{"formula": "MoSSe", "sg": "P-6m2", "xc": "GFN1-xTB (tight binding)", "remark": "doubtful: it relaxed to a cell whose proportions differ from the given one's by over 8%", "directional harmonic mean hole mass ⟨1/mh*⟩⁻¹ [m₀]": 1.460}
{"formula": "Sr2TiZrO6", "sg": "P4/mmm", "xc": "r²SCAN", "remark": "doubtful", "directional harmonic mean hole mass ⟨1/mh*⟩⁻¹ [m₀]": 1.318}
{"formula": "vacancy-ordered double perovskite cesium hexaiodoplatinate", "case": "on the lattice of Rb2PtI6", "xc": "GGA-PBEsol", "remark": "doubtful: the gap is so narrow that the bands may be inverted", "directional harmonic mean hole mass ⟨1/mh*⟩⁻¹ [m₀]": 0.700}
{"formula": "huntite-type LaFe3B4O12", "xc": "GGA-PBEsol", "remark": "not the ground state; doubtful", "directional harmonic mean hole mass ⟨1/mh*⟩⁻¹ [m₀]": 2.991}